1. LiScPdSn (F-43m), Ga substituting for Sn, 1 in 8: vdW-DF (remark: doubtful: it includes the strain energy of another functional's geometry) substitution energy E$_{sub}$ 0.3 eV